Compound & Symmetry & System & Theory & Remark & Result \\
\hline
HfZrTiN3 & P3m1 & neutral hafnium vacancy defect, 24-atom cell & AM05 & - & density of states within about 0.4 eV of the Fermi energy 0.311 states/eV per atom \\
Au2Na & Fd-3m & - & DFT-PBEsol & - & density of states within about 0.4 eV of the Fermi energy 0.254 states/eV per atom \\
TiIrO4 & Cmmm & - & DFT (LDA) & - & density of states within about 0.4 eV of the Fermi energy 0.357 states/eV per atom \\
Zr2S3Se & P3m1 & - & DFT (LDA) & doubtful & density of states within about 0.4 eV of the Fermi energy 0.309 states/eV per atom \\
rocksalt gallium arsenide & - & - & DFT-PBEsol & doubtful & density of states within about 0.4 eV of the Fermi energy 0.485 states/eV per atom \\
ZrWCS & P-6m2 & neutral sulfur vacancy defect (next to 6 W), 32-atom cell & DFT-PBE & - & density of states within about 0.4 eV of the Fermi energy 0.379 states/eV per atom \\
ZrMoN2 & P-6m2 & neutral oxygen interstitial, 32-atom cell & DFT (r2SCAN) & - & density of states within about 0.4 eV of the Fermi energy 0.391 states/eV per atom \\
Ti3Co & Pm-3m & - & RPBE & - & density of states within about 0.4 eV of the Fermi energy 1.747 states/eV per atom; max. Γ phonon freq. (computed cell) 298.3 cm^-1 \\
Ta2Mo2SSe7 & P3m1 & - & DFT (r2SCAN) & - & density of states within about 0.4 eV of the Fermi energy 0.342 states/eV per atom \\
LiMg7 & P-6m2 & neutral Mg vacancy (site 2 of 3), under +0.5% of biaxial strain in the (0001) plane, 48-atom cell & TPSS & - & density of states within about 0.4 eV of the Fermi energy 0.407 states/eV per atom \\
Ti2SiGe & C2/m & - & DFT-PBEsol & - & density of states within about 0.4 eV of the Fermi energy 0.630 states/eV per atom \\
TaWN2 & Pmc21 & carbon-on-nitrogen substitution (next to 4 Ta and 2 W), 25% C & DFT-PBE & - & density of states within about 0.4 eV of the Fermi energy 0.246 states/eV per atom \\
Pb2Ti2P3F3 & P2/m & - & DFT-PBEsol & - & density of states within about 0.4 eV of the Fermi energy 0.474 states/eV per atom \\
SrLaI4 & C2/c & - & DFT-PBE & doubtful & density of states within about 0.4 eV of the Fermi energy 0.321 states/eV per atom \\
CdAuP3 & C2/m & - & DFT-PBEsol & - & density of states within about 0.4 eV of the Fermi energy 0.245 states/eV per atom \\
Zr3VC4 & Pm-3m & - & DFT (r2SCAN) & - & density of states within about 0.4 eV of the Fermi energy 0.330 states/eV per atom \\
TiHf3NbC5 & Cm & neutral hafnium vacancy defect (site 3 of 3), 30-atom cell & DFT-PBEsol & - & density of states within about 0.4 eV of the Fermi energy 0.342 states/eV per atom \\
NbMoSe4 & - & sheet & DFT (LDA) & doubtful & density of states within about 0.4 eV of the Fermi energy 0.543 states/eV per atom \\
TiWTa4Al18 & Cmmm & - & DFT (r2SCAN) & - & density of states within about 0.4 eV of the Fermi energy 0.185 states/eV per atom; enthalpy of mixing ΔH_mix from the Fmmm end members TiTa2Al9 and WTa2Al9 -8.357 meV per atom \\
B2 IrAl & Pm-3m & neutral iridium vacancy defect, 32-atom cell & LAK & doubtful & density of states within about 0.4 eV of the Fermi energy 0.168 states/eV per atom \\
ScOs2 & P63/mmc & - & optB86b-vdW & - & density of states within about 0.4 eV of the Fermi energy 0.911 states/eV per atom \\
WMo3C4 & P63/mmc & oxygen-on-carbon substitution (next to 6 Mo), 1 in 16 & DFT-PBE & - & density of states within about 0.4 eV of the Fermi energy 0.304 states/eV per atom \\
TaVC2 & R-3m & molybdenum-on-tantalum substitution, 1 in 7 & DFT (r2SCAN) & - & density of states within about 0.4 eV of the Fermi energy 0.383 states/eV per atom \\
PtAsCu6 & Fm-3m & palladium-on-platinum substitution, 1 in 4 & DFT (r2SCAN) & - & density of states within about 0.4 eV of the Fermi energy 0.318 states/eV per atom \\
RuCuAl4 & P4/mmm & - & AM05 & - & density of states within about 0.4 eV of the Fermi energy 0.370 states/eV per atom \\
B5N3As2 & R3m & tin-on-arsenic substitution (site 2 of 2), 16.7% Sn & optB88-vdW & - & density of states within about 0.4 eV of the Fermi energy 0.132 states/eV per atom \\
CeMg2Si2-type BaPd2As2 & - & - & DFT (LDA) & - & density of states within about 0.4 eV of the Fermi energy 0.560 states/eV per atom \\
RuNiAl2 & P4/mmm & neutral Ni vacancy, under -3% of biaxial strain in the (001) plane, 32-atom cell & DFT-PBEsol & - & density of states within about 0.4 eV of the Fermi energy 0.409 states/eV per atom \\
Al2B3N2P3 & Cm & - & DFT (r2SCAN) & - & density of states within about 0.4 eV of the Fermi energy 0.108 states/eV per atom \\
Pt8GeSi7 & Pm & As substituting for Si (site 2 of 7), 7.14% As & DFT-PBEsol & - & density of states within about 0.4 eV of the Fermi energy 0.263 states/eV per atom \\
Zr4C3N & Pm-3m & neutral zirconium vacancy defect (next to 4 C and 2 N), 32-atom cell & r2SCAN+rVV10 & - & density of states within about 0.4 eV of the Fermi energy 0.182 states/eV per atom \\
ZrWN2 & P-6 & - & r2SCAN+rVV10 & - & density of states within about 0.4 eV of the Fermi energy 0.154 states/eV per atom \\